rev-vdW-DF2 run on SiH₃SiH₂SiH₂(ads) → SiH₃SiH₂(ads) + SiH₂(ads) on hexagonal MoSi₂(10-11) (Si termination) (remark: not checked against measurements; a bond is so stretched that an adsorbate may be little more than its pieces) finished: reaction energy (each species adsorbed separately) = -0.64 eV
DFT (r2SCAN) run on amorphous In-Ga-Zn oxide (In:Ga:Zn = 3:1:1), O atom (bonded to 3 In and 1 Ga; 3.29 Å from the defect) at interstitial H (charge +1; as a hydroxyl; nearest metals In at 2.6 Å, In at 2.7 Å, In at 2.8 Å, Ga at 2.8 Å and In at 3.0 Å) (remark: not checked against measurements; a learned potential made the glass; without the cell's charged background, about 0.2 eV higher per unit of positive charge; with the core hole its sign may differ) finished: initial-state O 1s binding-energy shift (relative to its element's mean in the defect-free film) = 0.34 eV, initial-state O 1s binding-energy shift (relative to the same atom without the defect) = 0.03 eV